Computed values

## MgIr2In (#225), (110) surface, slab thickness = 11.1 Å
r2SCAN-L results
remark: doubtful
N(E) within ~0.2 eV of E_F: 0.456 states/eV per atom

## Te (tellurium) (#152), substitutional Be impurity, 3.7% Be doping
r2SCAN meta-GGA results
remark: doubtful: the k-mesh, or the interpolation on it, may be too coarse
lattice constant a: 4.604 Å
unit cell dimension c: 5.297 Å
average nearest-neighbor distance at the 2-coordinate dopant site: 2.489 Å
ΔV/V (per-atom volumes): -11.24 %

## Ca6O5F (#12), S replacing O (site 3 of 3), 1 out of 15
HSE06 hybrid DFT results
N(E) within ~0.4 eV of E_F: 0.187 states/eV per atom

## Ag2BiSbSe4 (#74), (110) surface, slab thickness = 11.4 Å
SG4 results
remark: doubtful: it includes the strain energy of another functional's geometry
surface energy γ: 0.31 J/m2

## Ga2Al (#123), Ge replacing Ga, 1 out of 36
r2SCAN meta-GGA results
N(E) within ~0.4 eV of E_F: 0.355 states/eV per atom

## CaMgZn2Al (I-4m2), neutral Al vacancy, 25-atom cell, from the pure elements
r2SCAN+rVV10 results
energy of formation: 1.60 eV

## LaY5Al4 (#123), (110) surface, slab thickness = 10.0 Å
r2SCAN meta-GGA results
surface energy γ: 1.06 J/m2

## Ca3Pd4Sn2 (#12)
SevenNet-l3i5 (machine-learned potential) results
bulk modulus: 63 GPa